First-principles data

According to DFT-HSE06, HfN (hafnium nitride) (P-62m, No. 189) has a density of electronic states g(E) within roughly 0.2 eV on either side of the Fermi level of 0.312 states/eV per atom.
According to DFT (LDA), B2 ruthenium aluminide (Pm-3m, No. 221) (biaxial ε∥ = +0.5%, (110) plane) has a density of electronic states g(E) within roughly 0.2 eV on either side of the Fermi level of 0.765 states/eV per atom, an average vF of 5.755 10⁵ m/s, an orientationally averaged unscreened plasma frequency of 7.939 eV, a direction-averaged resistivity scaling figure of merit (ρ0λ) of 5.503 10⁻¹⁶ Ω m², an energy difference ΔE with respect to the unstrained lattice of 0.858 meV/atom and an average in-plane normal stress (+ tensile, − compressive) of 2.181 GPa.
According to DFT-PBEsol, Li2GaScO4 (P2/m, No. 10) has an average volume per atom of 9.4 Å³ per atom.
As measured, unstrained TiSi2 (C49, Cmcm) has a band gap of 0 eV (metallic, no gap). At the r2SCAN+D3(BJ)-ATM level, C49-titanium disilicide ([001] axis strained uniaxially by +4.5%) shows a computed band-gap energy of 0.00 eV.
According to DD-r2SCANH, Hg2Br3I (Cm, No. 8) (1 GPa) has a computed smallest valence-to-conduction band gap at the same k-point of 3.502 eV.
At the PET-OMat-S (machine-learned potential) level, CaSn4Se3S2 (Cm) shows an E_f of -0.74 eV/atom.
At the DFT-HSE06 level, Ti3Cu4 (I4/mmm, No. 139) shows a net spin moment of 0.09 μB/atom.
When LaAlO3 (R-3c) is measured, the refractive index is 2 (single crystal, at 611 nm). When LaAlO3 (phase not stated) is measured, the electronic permittivity is 4. According to DFT-r2SCAN, LaAlO3 (lanthanum aluminate) (R-3, No. 148) has a lowest ω_opt(Γ) (< 0 if imaginary) of 135.3 1/cm, a direction-averaged optical dielectric constant of 4.077, a n∞ (orientational average) of 2.019 and a birefringence Δn (ne − no) of -0.041.